Compound, System, Method, Mean Z* of Zr [e], Mean Z* of O [e]
noncentrosymmetric orthorhombic Pca2₁ polymorph of ZrO2, (111) film at +1% biaxial strain, r2SCAN+rVV10, 5.38, -2.69